First-principles data

crystal  system  theory  remark  result
2H-aluminum nitride  defect pair of a C atom occupying a N lattice site and a Li atom occupying an Al lattice site, charge -2, spin 1/2, about C3v symmetry, nucleus: Al with 4 N at 1.90 to 1.94 Å, 2.8 Å from the atom with the most spin  HSE06  the isotropic part lacks core polarization  isotropic ²⁷Al hyperfine coupling a -8.45 MHz; axial ²⁷Al hyperfine coupling b (A∥ = a + 2b) 0.87 MHz
indium gallium oxide (amorphous, 2 In per 1 Ga)  O atom (bonded to 2 In and 2 Ga; 2.89 Å from the defect) at an O vacancy (charge +2; the missing O was bonded to 3 In and 1 Ga; nearest metals In at 2.3 Å, Ga at 2.4 Å, In at 2.5 Å, In at 3.2 Å and Ga at 3.5 Å)  r2SCAN  such values missed their lab check; a learned potential made the glass  quadrupole coupling C_Q of ¹⁷O -5.81 MHz; field-gradient asymmetry η 0.56